Simulation summary

compound, space group, case, functional, remark, formation energy [eV atom⁻¹], measured
Nb6GeSb, Pm-3, -, OFR2, -, -0.31, -
Cs2CAs2, I4/mmm, -, PBEsol, -, 0.14, -
BiSb3As4Te4, Cm, -, r²SCAN+D3(BJ), -, 0.02, -
SnMg3Ag2Zr2, Fmmm, -, HSE06, -, -0.15, -
TiIrCoCu, F-43m, -, PBEsol, -, -0.30, -
PtPb4S2Se3, R3m, -, PET-OMat-S (machine-learned potential), -, -0.39, -
Ti2PbBaO6, Pmm2, -, PBEsol, -, -2.84, -
AgCuIn2Se4, I-42m, -, r²SCAN, -, -0.54, -
CoCu2Al4, C2/m, -, MACE-MPA-0 (machine-learned potential), -, -0.14, -
Al2In3N3P2, Cm, -, PET-OMat-S (machine-learned potential), -, -0.33, -
Zn4Sc3Si2, P-62m, -, AM05, -, -0.60, -
Sn4Pd2CaSrSi2, C2, -, PET-OMAD-S (machine-learned potential), doubtful: it relaxed to a cell whose proportions differ from the given one's by over 8%, -0.40, -
SnCuCoSc, F-43m, -, PBEsol, -, -0.38, -
Ni7Ir5, P3m1, -, PBEsol, -, 0.10, -
Zn4FeHf5, P4/mmm, -, r²SCAN, -, -0.22, -
CaPbSn2Te4, Imma, Imma order with 46% unlike pairs, r²SCAN, -, -0.71, -
IrCa2O4, I4/mmm, -, r²SCAN+D3(BJ), -, -2.17, -
Zn3CuBa, Pm-3m, -, SG4, -, -0.03, -
PbSiO3, Pm-3m, -, RPA@r²SCAN, -, -2.02, PbSiO3 (phase not stated): formation enthalpy -273.7 kcal/mol (298 K)
IrCoSi, P63/mmc, -, PBEsol, -, -0.45, -
Ni8PtPdCo2, C2/m, -, LDA, doubtful: it includes the strain energy of another functional's geometry, 0.03, -
AuCuBr6, P-3, -, PBEsol, -, -0.22, -
GaYSc3N5, Imm2, -, HSE06, -, -1.60, -
TaZrSiGe, Pmmm, -, PBEsol, -, -0.40, -
Hf3Zr3GeSi2, P-62m, -, optB86b-vdW, doubtful: it includes the strain energy of another functional's geometry, -0.72, -
PbZrSr2O6, Pmma, -, MACE-MPA-0+D3(BJ) (machine-learned potential), -, -2.73, -
PtTiO4, C2/m, -, SCAN+rVV10, -, -1.93, -
SnLiNaTeO6, R3, -, SevenNet-l3i5 (machine-learned potential), -, -1.55, -
GaIn2RbI4, P2/m, -, r²SCAN, -, -0.86, -
CoUSr2O6, Fm-3m, -, r²SCAN, -, -2.86, -
Ti2HfN2, Immm, -, HSE06, -, -1.62, -
Sn3In3SrBa2H3, R3, -, MACE-MPA-0 (machine-learned potential), -, -0.44, -